| crystal | system | theory | remark | result |
|---|---|---|---|---|
| fivefold-coordinated site on the α-AlF3 (01-12) surface | ligand transfer F* + HBr → Br* + HF, which hands Br to a top Al atom (originally bonded to 5 F), 1.92 nm² surface cell | r2SCAN+rVV10 | not checked against measurements | energy of the most strongly bound state found relative to the separated reactants -1.28 eV |
| otherwise clean InN(11-20) surface | reaction OH* → O* + H* (decomposition of an adsorbed fragment; the group's H moves to a surface N atom that is three or more bonds from its site, and its O atom bonds to a surface In atom that is two bonds from its site) at two bonded surface atoms (In-OH and N-H), 1.40 nm² surface cell | r2SCAN+rVV10 | the reference surface relaxed to a lower form | ΔZPE‡ -0.11 eV; zero-point correction to ΔE_rxn 0.01 eV |
| aqueous Si-N bond cleavage of Si(NH2)2-NH in the Si(NH2)2NH(SiH2NH)3 ring (silicon nitride cluster model) by HF with H3O⁺ | associative reaction path, 1 M etchant as a preformed complex, 3 added explicit waters | r2SCAN-D4/SMD//B3LYP-D4 | this method missed its lab check | ΔGRC relative to isolated reactants (T = 25 °C) -31.8 kJ/mol; Gibbs free energy of the first transition state (Si-O bond formation) relative to the separated reactants at 25 °C -14.6 kJ/mol; relative Gibbs energy of intermediate 1 (adduct, 25 °C, separated reactants = 0) -45.6 kJ/mol; ΔG(separated reactants → TS2) at 25 °C with 2 H transfers in TS2 -41.0 kJ/mol; G(INT2, adduct) − G(separated reactants) at 25 °C -75.9 kJ/mol; ΔG(TS3, 3 H transfers) vs. separated reactants at 25 °C -55.0 kJ/mol |
| amorphous Ga-Zn-O with Ga:Zn = 1:1 | O atom (bonded to 2 Ga and 1 Zn at 1.80 to 1.96 Å), pristine structure from quench run 5 | DFT (r2SCAN) | such values missed their lab check; a learned potential made the glass | ¹⁷O quadrupole coupling constant (C_Q) 4.92 MHz; η (EFG) 0.62 |